Q: What does r2SCAN+rVV10 give for a neutral Va_{O} center (site 1 of 5) in Y3VO7 (yttrium vanadium oxide) (space group C222_1) (periodic cell with 44 atoms)?
A: The total spin moment per cell is 2 μB and the highest spin moment of any atom is 0.763 μB.

Task: estimate the r2SCAN+rVV10 result for Mg4RhGa intermetallic (space group I4/mcm).
Answer: electronic DOS in a window of about ±0.4 eV centered on the Fermi energy 0.354 states/eV per atom

Task: estimate the PBEsol result for Hf8C3As2N3 (space group P-3m1).
Answer: electronic DOS in a window of about ±0.4 eV centered on the Fermi energy 0.268 states/eV per atom

Task: estimate the SevenNet-l3i5 (machine-learned potential) result for a Ca_{Np} center in NpSn3 intermetallic (space group P4/mmm) (on 1 of 8 sublattice sites).
Answer: substitutional energy -0.7 eV

Q: What does HISS give for a (010) slab of SrSn2Te3 (strontium tin telluride) (space group C2/m) (20.5 Å thick film) (remark: doubtful: it includes the strain energy of another functional's geometry)?
A: The specific surface energy is 0.4 J/m2.

Task: estimate the BLYP result for a (100) slab of aluminum antimonide (AlSb) (space group P4_2/mnm) (15.0 Å thick film).
Answer: electron affinity (EA) 4.4 eV
As measured, AlSb (zincblende, F-43m) has an electron affinity of 3.65 eV.

Q: What does N12 give for Zr12PdIn3 intermetallic (space group P4/mmm)?
A: The enthalpy of formation is -0.2 eV per atom.

Q: What does rVV10 give for Al4InAs3Sb2 (space group Cm)?
A: The me* is 0.07 m₀.